{"compound": "SrNiN", "space_group": "P4/mmm", "method": "r2SCAN meta-GGA", "mean Bader basin volume (Sr) [Å³]": 18.0, "mean Bader basin volume (Ni) [Å³]": 19.2, "mean Bader basin volume (N) [Å³]": 14.2}
{"compound": "Ba2Pt3AuSb4", "space_group": "P-4m2", "system": "197Au nuclear gamma resonance (NGR) spectrum", "method": "r²SCAN+rVV10", "quadrupole splitting (Au) [mm/s]": -0.74, "field gradient Vzz (Au) [×10²¹ V/m²]": -6.96, "field gradient's asymmetry (Au)": 0.00}
{"compound": "V2RuPt8", "space_group": "C2/m", "method": "r2SCAN meta-GGA", "field gradient's asymmetry (V)": 0.06, "field gradient's asymmetry (Ru)": 0.37}
{"compound": "CrNi5Rh6", "space_group": "Cmmm", "method": "r²SCAN + SOC", "orbital moments (spins along c, Cr) [μB]": 0.003, "orbital moments (spins along b, Cr) [μB]": 0.012}
{"compound": "orthorhombic VO(SO4)", "system": "600 K", "method": "r²SCAN+U", "lattice thermal conductivity [W/(m K)]": 2.5, "isotopically pure lattice thermal conductivity [W/(m K)]": 2.6, "lattice thermal conductivity in 100 nm grains [W/(m K)]": 2.3, "lattice thermal diffusivity [mm²/s]": 0.85, "heat capacity weighted anharmonic linewidth percent of frequency": 4.3}
{"compound": "Ni2Pt8Zn", "space_group": "C2/m", "method": "r²SCAN + SOC", "orbital moments (spins along b, Ni) [μB]": 0.007, "orbital moments (spins along [0.03 0 1], Ni) [μB]": 0.024}
{"compound": "CsTl2HgBr6", "space_group": "Cm", "method": "r²SCAN+rVV10", "field gradient Vzz (Hg) [×10²¹ V/m²]": -20.8, "field gradient's asymmetry (Hg)": 0.01, "quadrupole coupling size (Hg) [MHz]": 195, "highest NQR line (Hg) [MHz]": 97.4}
{"compound": "NbWIrPt", "space_group": "Pmmm", "method": "r2SCAN meta-GGA", "field gradient Vzz (Nb) [×10²¹ V/m²]": 2.00, "field gradient Vzz (W) [×10²¹ V/m²]": 5.48, "field gradient's asymmetry (W)": 0.77}
{"compound": "GdV(PO4)2", "space_group": "C2", "method": "r²SCAN+U", "rms displacement along one axis at 298 K (Gd) [Å]": 0.078, "rms displacement along one axis at 298 K (V) [Å]": 0.066, "rms displacement along one axis at 298 K (P) [Å]": 0.066, "rms displacement along one axis at 298 K (O) [Å]": 0.086}
{"compound": "Sn2S3", "space_group": "P21/m", "system": "hole-type charge carriers", "method": "r²SCAN + SOC", "remark": "The undoped crystal's own electrons and holes change the coefficient by 10 μV/K or more up to 10¹⁸ per cm³ at 600 K and up to 10¹⁹ at 900 K, and the second set's often at heavier doping and lower temperature too. Those values, of which some even have their sign reversed, hang on the gap, and on giving electrons and holes the same relaxation time. r2SCAN usually makes a gap too narrow. HSE06 gives these bands a gap of 0.95 eV", "Seebeck coefficient at 900 K (doping 1e+18 per cm³) [μV/K]": -24}
{"compound": "KV(SO4)2", "space_group": "C2/m", "system": "300 K", "method": "r²SCAN+U", "median speed (heat carriers along the worst direction) [km/s]": 1.5, "median lifetime (heat carriers along the worst direction) [ps]": 2.3}
{"compound": "TaNbNi14", "space_group": "P4/mmm", "method": "r2SCAN meta-GGA", "mean Bader charge (Ta) [e]": 1.36, "mean Bader charge (Nb) [e]": 1.29, "mean Bader charge (Ni) [e]": -0.19}
{"compound": "C12H10Br4Hg2N4", "space_group": "P-1", "method": "r²SCAN + SOC", "remark": "The holes are so heavy that they may hop rather than move in bands, which the calculation assumes", "undoped Seebeck coefficient (900 K) [μV/K]": -4}
{"compound": "Zr5CoPt2", "space_group": "Pbam", "method": "r2SCAN meta-GGA", "field gradient Vzz (Pt) [×10²¹ V/m²]": 26.7, "field gradient's asymmetry (Pt)": 0.72}
{"compound": "LaPt2GaAl", "space_group": "P4/nmm", "method": "r2SCAN meta-GGA", "colour CIELAB (b*)": 5}
{"compound": "CdZn2Te3", "space_group": "Cc", "system": "Gd on Cd's site, in the growth that favours it most", "method": "r²SCAN+rVV10 with HSE06 band edges", "remark": "further charges may be stable", "formation energy with Fermi level at valence band top (charge +1) [eV]": 0.52, "formation energy with Fermi level at valence band top (charge -1) [eV]": 4.36, "formation energy with Fermi level at valence band top (charge -2) [eV]": 7.07}
{"compound": "Hg2PdBr8", "space_group": "C2/m", "method": "r²SCAN+rVV10", "field gradient Vzz (Hg) [×10²¹ V/m²]": 21.8, "field gradient's asymmetry (Hg)": 0.37, "quadrupole coupling size (Hg) [MHz]": 204, "highest NQR line (Hg) [MHz]": 104}
{"compound": "EuGe", "space_group": "Cmcm", "method": "r²SCAN+U", "Curie Weiss temperature [K]": 83}
{"compound": "ScRhIrSn", "space_group": "I-4m2", "method": "r2SCAN meta-GGA", "field gradient Vzz (Rh) [×10²¹ V/m²]": 1.14}
{"compound": "Fe5Pt6Cu", "space_group": "Cmmm", "method": "r²SCAN + SOC", "magnetic anisotropy constant [MJ/m³]": 4.38, "magnetic anisotropy energy [meV per magnetic atom]": 0.91, "magnetic anisotropy field [T]": 8.4, "magnetic hardness parameter": 1.79, "bound on the energy product [kJ/m³]": 342}
{"compound": "Cr2MnZnN", "space_group": "Amm2", "method": "r²SCAN + SOC", "magnetic anisotropy constant [MJ/m³]": 0.51, "magnetic anisotropy energy [meV per magnetic atom]": 0.067}
{"compound": "Sr3Y2BiCu3FeO12", "space_group": "Amm2", "method": "r2SCAN meta-GGA", "Curie Weiss temperature [K]": 11}
{"compound": "Li2IrO3", "space_group": "C2/c", "method": "r²SCAN shifted to the HSE06 gap", "refractive index at 589 nm (at 37° from a)": 2.35, "refractive index at 589 nm (along b)": 3.32, "refractive index at 589 nm (at 22° from c)": 4.05}
{"compound": "Sr4IrCl3", "space_group": "P2/c", "method": "r²SCAN+rVV10", "magnetic moment [μB/atom]": 0.00}
{"compound": "SrPtZn2", "space_group": "R3m", "method": "r2SCAN meta-GGA", "field gradient Vzz (Pt) [×10²¹ V/m²]": 26.0, "field gradient's asymmetry (Pt)": 0.00}
{"compound": "CaV4O6", "space_group": "P21/m", "method": "r²SCAN+U shifted to the HSE06 gap", "direct absorption at 589 nm [per μm]": 5.5}
{"compound": "CaMg(AsO4)F", "space_group": "C2/c", "system": "Mo on As's site", "method": "DD-RSH-CAM", "transition level above valence band (0/-1) [eV]": 6.77, "transition level below conduction band (0/-1) [eV]": 2.07}
{"compound": "Cd2BeO3", "space_group": "Cmc21", "system": "vacant oxygen site (VO), 4a (0, 0.41, 0.16)", "method": "r²SCAN with HSE06 band edges", "remark": "further charges may be stable", "transition level below conduction band (+2/+1) [eV]": 0.30, "transition level below conduction band (+1/0) [eV]": 0.18}
{"compound": "MgIr4Sn6", "space_group": "I-42m", "method": "r2SCAN meta-GGA", "quadrupole coupling size (Ir) [MHz]": 81.9, "highest NQR line (Ir) [MHz]": 42.2}
{"compound": "CuPS3", "space_group": "P42/mnm", "method": "r²SCAN + SOC", "remark": "The undoped crystal's own electrons and holes change the coefficient by 10 μV/K or more up to 10¹⁸ per cm³ at 900 K, and the second set's often at heavier doping and lower temperature too. Those values hang on the gap, and on giving electrons and holes the same relaxation time. r2SCAN usually makes a gap too narrow", "undoped conductivity over relaxation time (a, 600 K) [×10¹⁸ per Ω m s]": 2e-05, "undoped conductivity over relaxation time (c, 600 K) [×10¹⁸ per Ω m s]": 4.3e-06}
{"compound": "FeNiRh4In2", "space_group": "P4/mmm", "method": "r2SCAN meta-GGA", "resistivity times mean free path along worst axis [×10⁻¹⁶ Ω m²]": 30.3, "spin polarisation of current [%]": 89}
{"compound": "CdGaON", "space_group": "Pca21", "system": "sulfur substituting for nitrogen (SN), chemical potential limit: equilibrium with host decomposition phases", "method": "r²SCAN with HSE06 band edges", "remark": "further charges may be stable", "formation energy with Fermi level in mid gap [eV]": 0.42}